First-principles data

At the GGA-PBEsol level, the SnS-type SnSe monolayer (at +2% strain along the zigzag axis with the other axis held, in a form with the polar displacement turned along the zigzag axis, on the polar form's lattice) (remark: not checked against measurements; the polar form is unstable) shows an energy relative to the polar form of -3.49 meV per 4-atom cell. According to DFT-LDA, an SnS-type monolayer of GeS (at +2% strain along the zigzag axis with the other axis held, in a form with no polar shift, on the polar form's lattice) (remark: not checked against measurements) has an energy relative to the polar form of 79.98 meV per 4-atom cell. According to r²SCAN+rVV10, the SnS-type GeSe monolayer (at +2% strain along the zigzag axis with the other axis held, in a form with no polar shift, on the polar form's lattice) (remark: not checked against measurements) has an energy relative to the polar form of 544.44 meV per 4-atom cell. According to r²SCAN, the SnS-type SnTe monolayer (nonpolar phase at the polar phase's lattice constants, under +4% biaxial strain) (remark: not checked against measurements) has an energy relative to the polar form of 148.63 meV per 4-atom cell. According to r²SCAN+rVV10, a single layer of SnS-type SnS (at -2% strain along the zigzag axis with the other axis held, in a form with no polar shift, on the polar form's lattice) (remark: not checked against measurements) has an energy relative to the polar form of 121.87 meV per 4-atom cell.